Calculations on an O atom (bonded to 3 In and 1 Zn; 3.39 Å from the defect) at an O vacancy holding two H (charge 0; as two H on metals; the missing O was bonded to 1 In, 1 Ga and 2 Zn; nearest metals Ga at 1.9 Å, Zn at 2.2 Å, In at 2.4 Å, Zn at 2.5 Å and Ga at 3.5 Å) in InGaZnO4 (amorphous, quench rate = 3 K/ps) with HSE06 on r2SCAN geometries (remark: such values missed their lab check; a learned potential made the glass) yield a C_Q(¹⁷O) of 2.62 MHz.